BaHfZn4 (P6/mmm) by r2SCAN meta-GGA → real part of the relative permittivity at 633 nm 3.0, ε2 at 633 nm 18
Pt-Au compound PtAu₄ (Cmmm) by r2SCAN meta-GGA → real part of the relative permittivity at 633 nm -7.2, ε2 at 633 nm 14
Sc-Pd-Ga-Al compound Sc₂Pd₂Ga₃Al (Cm) by r2SCAN meta-GGA → real part of the relative permittivity at 633 nm -1.3, ε2 at 633 nm 20
yttrium palladium zinc silicide (Y₂Pd₃ZnSi₄) (P-4m2) by r2SCAN meta-GGA → real part of the relative permittivity at 633 nm 0.74, ε2 at 633 nm 12
yttrium palladium germanide (YPd₂Ge₂) (I4/mmm) by r2SCAN meta-GGA → real part of the relative permittivity at 633 nm -4.0, ε2 at 633 nm 10
Ni-Ag-Al compound NiAg₃Al₆ (Pnnm) by r2SCAN meta-GGA → real part of the relative permittivity at 633 nm -7.9, ε2 at 633 nm 32
LiEuAsS₃ (P2₁/c) by r2SCAN meta-GGA → real part of the relative permittivity at 633 nm 6.9, ε2 at 633 nm 1.1
Th-In compound Th₈In (I4/mmm) by r2SCAN meta-GGA → real part of the relative permittivity at 633 nm -26, ε2 at 633 nm 31
SnVSe2 (P-6m2) by r2SCAN meta-GGA → real part of the relative permittivity at 633 nm 5.6, ε2 at 633 nm 12
SrCuAl (C2/m) by r2SCAN meta-GGA → real part of the relative permittivity at 633 nm -8.0, ε2 at 633 nm 14
nickel gold nitride (Ni₃AuN) (Pm-3m) by r2SCAN meta-GGA → real part of the relative permittivity at 633 nm 1.6, ε2 at 633 nm 9.4
Ca3Rh2Pt2Ge4 (Immm) by r2SCAN meta-GGA → real part of the relative permittivity at 633 nm -3.8, ε2 at 633 nm 15
Ti₂AsTe₆ (C2/m) by r2SCAN+rVV10 → real part of the relative permittivity at 633 nm 6.4, ε2 at 633 nm 9.4
Sr2Cu4GaGe3 (P-4m2) by r2SCAN meta-GGA → real part of the relative permittivity at 633 nm -9.6, ε2 at 633 nm 12
strontium iridium phosphide (Sr₂IrP) (Amm2) by r2SCAN+rVV10 → real part of the relative permittivity at 633 nm 9.5, ε2 at 633 nm 11
Pd-Ga-Al compound PdGa₂Al₈ (C2/m) by r2SCAN meta-GGA → real part of the relative permittivity at 633 nm -37, ε2 at 633 nm 31
Mg-Ta-Co compound MgTaCo₂ (P4/mmm) by r2SCAN meta-GGA → real part of the relative permittivity at 633 nm 12, ε2 at 633 nm 22
hafnium zirconium cobalt boride (HfZrCo₄B₄) (P4/mmm) by r2SCAN meta-GGA → real part of the relative permittivity at 633 nm -0.15, ε2 at 633 nm 25
Pd-In-Ga compound Pd₄InGa₃ (R3) by r2SCAN meta-GGA → real part of the relative permittivity at 633 nm 0.99, ε2 at 633 nm 29
Sc₄BiPSe₂ (P2/m) by r2SCAN meta-GGA → real part of the relative permittivity at 633 nm 5.1, ε2 at 633 nm 9.5
Mg2Ag7Zn2 (Imm2) by r2SCAN meta-GGA → real part of the relative permittivity at 633 nm -21, ε2 at 633 nm 7.1
zirconium aluminum antimonide (Zr₂AlSb₃) (P-4m2) by r2SCAN meta-GGA → real part of the relative permittivity at 633 nm 12, ε2 at 633 nm 13
hexagonal Ta₂N (P-31m) by r2SCAN meta-GGA → real part of the relative permittivity at 633 nm 6.8, ε2 at 633 nm 24
rhodium indium silicide (Rh₂InSi) (Cmcm) by r2SCAN meta-GGA → real part of the relative permittivity at 633 nm 0.35, ε2 at 633 nm 16
Hf8C2O (C2/m) by r2SCAN meta-GGA → real part of the relative permittivity at 633 nm 3.5, ε2 at 633 nm 15
La3Rh7Ir2 (R-3m) by r2SCAN meta-GGA → real part of the relative permittivity at 633 nm -9.3, ε2 at 633 nm 28
AuTeSe4 (C2/m) by r2SCAN+rVV10 → real part of the relative permittivity at 633 nm 11, ε2 at 633 nm 17
Sc-Zr-Rh compound ScZrRh (Cmcm) by r2SCAN meta-GGA → real part of the relative permittivity at 633 nm -4.7, ε2 at 633 nm 21
Sr2RhAgC (P4/mmm) by r2SCAN meta-GGA → real part of the relative permittivity at 633 nm -1.9, ε2 at 633 nm 15
Sr-Y-Au compound SrY₂Au₂ (P4/mbm) by r2SCAN meta-GGA → real part of the relative permittivity at 633 nm -8.0, ε2 at 633 nm 12
Ca-Mg-Au-In compound CaMgAuIn (Cmc2₁) by r2SCAN meta-GGA → real part of the relative permittivity at 633 nm -0.93, ε2 at 633 nm 18
strontium gold nitride (Sr₂AuN) (Cmcm) by r2SCAN meta-GGA → real part of the relative permittivity at 633 nm 5.4, ε2 at 633 nm 16